First-principles data

When TaMoSi (Cmcm) is calculated with HSE06, the computed band gap is 0.00 eV.
We ran r²SCAN on ordered CaAg₄Zn₀.₅Hg₀.₅ (P6̄m2) and found that its density of states within about 0.4 eV of the Fermi level is 0.360 states/eV per atom, its shear modulus (Hill average) is 27.62 GPa, its Young's modulus (Hill average) is 73.65 GPa, its elastic constant C11 is 107.2 GPa, its elastic constant C12 is 51.10 GPa and its elastic constant C13 is 53.82 GPa.
When InGa₃Al₃Sb₇ (R3m) is calculated with GGA-PBEsol (remark: without LO-TO splitting), the highest zone-center phonon frequency is 321 cm⁻¹.
We ran optB88-vdW on KInW₂O₈ (potassium indium tungstate) (P3̄m1) (remark: doubtful: it includes the strain energy of another functional's geometry) and found that its formation energy is -2.25 eV per atom.
When Rb2PdH4 (P42/mnm) is calculated with MACE-MPA-0 (machine-learned potential), the formation energy is -0.35 eV per atom.
When HfZrTiSeS₅ (Cm) is calculated with HSE06+D3(BJ), the hole mass (harmonic mean over directions) is 0.500 m_e.
When Cd2STe (Pmn21) (at 0.5 GPa) is calculated with PET-OMAD-S (machine-learned potential), the volume is 28.8 Å³ per atom.
When SiSe2 (Ibam) (at 8 GPa) is calculated with HSE06+D3, the lowest optical phonon at the zone centre (negative if imaginary) is 96.99 cm⁻¹.